near-interface oxygen vacancy in a-HfO2/a-In3GaZn2O8, interface 1, depth 2.9 Å into a-In3GaZn2O8, CN(Ga) = 2, CN(In) = 2
functional: TASK
remark: one site in one model; the glass itself may hold the carrier; includes a wider rearrangement of the stack; not converged with the cell's size; a lower structure may be missing; the same calculation in HSE06 missed its lab check
thermodynamic transition level ε(+2/0) relative to the valence band maximum of amorphous In3GaZn2O8: 2.02 eV

an O vacancy with added H near the interface of amorphous Al2O3 on amorphous In3GaZn2O8, 1.3 Å into the amorphous In3GaZn2O8 from interface 1
functional: r2SCAN
remark: one site in one model; one charge is only metastable; the passivant doesn't stay bonded at the defect; includes a wider rearrangement of the stack; the same calculation in HSE06 missed its lab check
thermodynamic transition level ε(+3/+2) relative to the valence band maximum of amorphous In3GaZn2O8: 2.56 eV